Computed values

Within PBE0-D3(BJ)//ωB97X-D3(BJ), the gas-phase dissociative electron attachment e⁻ + Ta(NtBu)F → Ta(NtBu) + F⁻ (remark: not checked against measurements) is found to have a thermochemical threshold energy at 0 K of 2.90 eV.
Within r²SCAN-D4//PBE0-D3(BJ), the gas-phase reaction Cu(acac)2 + H2 → CuH(acac) + Hacac (acac: acetylacetonato) (remark: not checked against measurements) is found to have a reaction enthalpy at 298 K of 143.1 kJ/mol.
Within DFT-PBEsol, calcium-doped Hf₀.₅Zr₀.₅O₂ in the polar Pca2_1 phase, Ca on 3.12% of cation sites with compensating V_O on 1.56% of O sites ((111) film at +2% biaxial strain, one quasi-random Zr16Hf15CaO63 cell, single domain, axis 1 the long one and 3 along the polarization as counted from fluorite) (remark: not checked against measurements) is found to have an elastic constant C44 of 73 GPa, an elastic constant C55 of 62 GPa and an elastic constant C66 of 96 GPa.
Within r²SCAN + T-matrix and Boltzmann transport, a Li(C) center in cubic C (carbon) in Fd3̄m (charge +1, 2 unpaired electrons, Li relaxed off the site, no free-carrier scattering, 1e20 defects/cm³) (remark: this method missed its lab check on dopants that give free carriers; leaves out scattering by the defect's spin or reorientation; rough, as an atom is too loosely held to be harmonic) is found to have a mean phonon-defect scattering rate from the force-constant change alone (4 THz) of 140 ns⁻¹, a mean phonon-defect scattering rate from the force-constant change alone (6 THz) of 4.1 ns⁻¹, a mean phonon-defect scattering rate from the force-constant change alone (8 THz) of 21 ns⁻¹, a mean phonon-defect scattering rate from the force-constant change alone (12 THz) of 180 ns⁻¹, a mean phonon-defect scattering rate from the force-constant change alone (16 THz) of 140 ns⁻¹ and a mean phonon-defect scattering rate from the force-constant change alone (24 THz) of 120 ns⁻¹.